DFT results

1. Al2SiO5 with an amorphous structure, one Kr atom: transition-state theory on r²SCAN on r²SCAN+rVV10 geometries (remark: not checked against measurements; a learned potential made the glass; uncertain by an order of magnitude or more; a real film may be far more permeable; in some cells one of the path's saddles is unconfirmed, so the barrier may be too low) log10 P (P in mol m⁻¹ s⁻¹ Pa⁻¹, dilute gas, 25 °C, median of 5 cells) -81.1, log10 P (P in mol m⁻¹ s⁻¹ Pa⁻¹, dilute gas, 200 °C, median of 5 cells) -56.5, log10 P (P in mol m⁻¹ s⁻¹ Pa⁻¹, dilute gas, 400 °C, median of 5 cells) -44.1, log10 P (P in mol m⁻¹ s⁻¹ Pa⁻¹, dilute gas, 900 °C, median of 5 cells) -31.5
2. standard-density a-SiO2 network prepared by the bond-switch technique, one HF molecule: transition-state theory on r²SCAN+rVV10 (remark: not checked against measurements; the glass is a bond-switching model; uncertain by an order of magnitude or more; a real film may be far more permeable) log10 P (P in mol m⁻¹ s⁻¹ Pa⁻¹, dilute gas, 200 °C, median of 5 cells) -14.7, log10 P (P in mol m⁻¹ s⁻¹ Pa⁻¹, dilute gas, 400 °C, median of 5 cells) -14.7, log10 P (P in mol m⁻¹ s⁻¹ Pa⁻¹, dilute gas, 900 °C, median of 5 cells) -14.7
3. TiSi2O6 with an amorphous structure, one H2O molecule, at one cell's bottleneck, in a ring of 4 Ti, 6 Si and 10 O atoms, centred 2.05 Å from the nearest atom of the undisturbed glass, closest contact H to O 1.82 Å: transition-state theory on r²SCAN+rVV10 (remark: not checked against measurements; a learned potential made the glass; a lower path may be missing; uncertain by an order of magnitude or more; a real film may be far more permeable) log10 P at 200 °C for that cell (dilute-gas permeability P in mol/(m·s·Pa)) -17.2, log10 P at 400 °C for that cell (dilute-gas permeability P in mol/(m·s·Pa)) -16.8, log10 P at 900 °C for that cell (dilute-gas permeability P in mol/(m·s·Pa)) -16.2
4. GeSe2 with an amorphous structure, one H2 molecule, one amorphous cell, at the diffusion path's bottleneck, nearest atom 2.29 Å from its center in the gas-free matrix, minimum penetrant–matrix distance H–Se 2.49 Å: transition-state theory on r²SCAN+rVV10 (remark: not checked against measurements; a learned potential made the glass; uncertain by an order of magnitude or more; a real film may be far more permeable) log10 P at 25 °C for that cell (dilute-gas permeability P in mol/(m·s·Pa)) -21.2, log10 P at 200 °C for that cell (dilute-gas permeability P in mol/(m·s·Pa)) -18.1, log10 P at 400 °C for that cell (dilute-gas permeability P in mol/(m·s·Pa)) -16.5
5. amorphous Nb2O5, one Kr atom, at one cell's bottleneck, in a ring of 5 Nb and 5 O atoms, centred 1.97 Å from the nearest atom of the undisturbed glass, closest contact Kr to O 2.53 Å: transition-state theory on r²SCAN+rVV10 (remark: not checked against measurements; a learned potential made the glass; bonds of the glass change; one of the path's saddles is unconfirmed, so the barrier may be too low; uncertain by an order of magnitude or more; a real film may be far more permeable) log10 P at 25 °C for that cell (dilute-gas permeability P in mol/(m·s·Pa)) -78.6, log10 P at 200 °C for that cell (dilute-gas permeability P in mol/(m·s·Pa)) -54.9, log10 P at 400 °C for that cell (dilute-gas permeability P in mol/(m·s·Pa)) -43.0
6. LaAlO3 with an amorphous structure, one Ne atom: transition-state theory on r²SCAN+rVV10 (remark: not checked against measurements; a learned potential made the glass; uncertain by an order of magnitude or more; a real film may be far more permeable; in some cells the top is approximate, as no saddle converged) log10 P (P in mol m⁻¹ s⁻¹ Pa⁻¹, dilute gas, 25 °C, median of 5 cells) -44.9, log10 P (P in mol m⁻¹ s⁻¹ Pa⁻¹, dilute gas, 200 °C, median of 5 cells) -33.5, log10 P (P in mol m⁻¹ s⁻¹ Pa⁻¹, dilute gas, 400 °C, median of 5 cells) -27.7
7. a-Si:H with 10 at.% H (H12Si108 model), one Ar atom, at one cell's bottleneck, in a ring of 11 Si atoms, centred 2.18 Å from the nearest atom of the undisturbed glass, closest contact Ar to Si 2.61 Å: transition-state theory on r²SCAN+rVV10 (remark: not checked against measurements; a learned potential made the glass; uncertain by an order of magnitude or more; a real film may be far more permeable) log10 P at 25 °C for that cell (dilute-gas permeability P in mol/(m·s·Pa)) -103.8, log10 P at 200 °C for that cell (dilute-gas permeability P in mol/(m·s·Pa)) -70.8, log10 P at 400 °C for that cell (dilute-gas permeability P in mol/(m·s·Pa)) -54.1
8. amorphous Al3O3N, one Kr atom: transition-state theory on rev-vdW-DF2 on r²SCAN+rVV10 geometries (remark: not checked against measurements; a learned potential made the glass; uncertain by an order of magnitude or more; a real film may be far more permeable; in some cells a lower path may be missing, or what the saddle joins is unconfirmed, or the top is approximate, as no saddle converged, or the gas only turns or shifts at the saddle, or one of the path's saddles is unconfirmed, so the barrier may be too low) log10 P (P in mol m⁻¹ s⁻¹ Pa⁻¹, dilute gas, 25 °C, median of 5 cells) -130.2, log10 P (P in mol m⁻¹ s⁻¹ Pa⁻¹, dilute gas, 200 °C, median of 5 cells) -87.4, log10 P (P in mol m⁻¹ s⁻¹ Pa⁻¹, dilute gas, 400 °C, median of 5 cells) -65.7
9. amorphous SnO2, one N2 molecule: transition-state theory on r²SCAN+rVV10 (remark: not checked against measurements; a learned potential made the glass; for the intact gas, which may also react with the glass; uncertain by an order of magnitude or more; a real film may be far more permeable; in some cells a lower path may be missing, or what the saddle joins is unconfirmed, or the top is approximate, as no saddle converged) log10 P (P in mol m⁻¹ s⁻¹ Pa⁻¹, dilute gas, 25 °C, median of 5 cells) -98.2, log10 P (P in mol m⁻¹ s⁻¹ Pa⁻¹, dilute gas, 200 °C, median of 5 cells) -67.7, log10 P (P in mol m⁻¹ s⁻¹ Pa⁻¹, dilute gas, 400 °C, median of 5 cells) -52.3
10. amorphous Si36O75H6 cell representing SiO2 with one OH per six silicon atoms, one Cl2 molecule, at one cell's bottleneck, in a ring of 11 Si and 11 O atoms, centred 2.07 Å from the nearest atom of the undisturbed glass, closest contact Cl to O 2.68 Å: transition-state theory on r²SCAN+rVV10 (remark: not checked against measurements; the glass is a bond-switching model; counted from a lower form of the glass; a lower path may be missing; uncertain by an order of magnitude or more; a real film may be far more permeable) log10 P at 200 °C for that cell (dilute-gas permeability P in mol/(m·s·Pa)) -37.9, log10 P at 400 °C for that cell (dilute-gas permeability P in mol/(m·s·Pa)) -31.4
11. amorphous WO3, one He atom: transition-state theory on PBE0-D3(BJ) on r²SCAN+rVV10 geometries (remark: not checked against measurements; a learned potential made the glass; its cells are open ones, with large voids; may be far too high, as there is hardly a barrier; uncertain by an order of magnitude or more; a real film may be far more permeable; in some cells the top is approximate, as no saddle converged, or the barrier is only a lower bound for its path, or a lower path may be missing) log10 P (P in mol m⁻¹ s⁻¹ Pa⁻¹, dilute gas, 25 °C, median of 3 cells) -11.7, log10 P (P in mol m⁻¹ s⁻¹ Pa⁻¹, dilute gas, 200 °C, median of 3 cells) -11.8, log10 P (P in mol m⁻¹ s⁻¹ Pa⁻¹, dilute gas, 400 °C, median of 3 cells) -11.7
12. GeS2 with an amorphous structure, one CH4 molecule, one amorphous cell, at the diffusion path's bottleneck, nearest atom 2.02 Å from its center in the gas-free matrix, minimum penetrant–matrix distance H–S 2.69 Å: transition-state theory on r²SCAN+rVV10 (remark: not checked against measurements; a learned potential made the glass; the top is approximate, as no saddle converged; uncertain by an order of magnitude or more; a real film may be far more permeable) log10 P at 25 °C for that cell (dilute-gas permeability P in mol/(m·s·Pa)) -25.5, log10 P at 200 °C for that cell (dilute-gas permeability P in mol/(m·s·Pa)) -21.3, log10 P at 400 °C for that cell (dilute-gas permeability P in mol/(m·s·Pa)) -19.1
13. TiO2 with an amorphous structure, one N2 molecule: transition-state theory on rev-vdW-DF2 on r²SCAN+rVV10 geometries (remark: not checked against measurements; a learned potential made the glass; uncertain by an order of magnitude or more; a real film may be far more permeable; in some cells the gas only turns or shifts at the saddle, or the barrier is only a lower bound for its path, or a lower path may be missing, or one of the path's saddles is unconfirmed, so the barrier may be too low) log10 P (P in mol m⁻¹ s⁻¹ Pa⁻¹, dilute gas, 25 °C, median of 5 cells) -83.4, log10 P (P in mol m⁻¹ s⁻¹ Pa⁻¹, dilute gas, 200 °C, median of 5 cells) -58.5, log10 P (P in mol m⁻¹ s⁻¹ Pa⁻¹, dilute gas, 400 °C, median of 5 cells) -45.8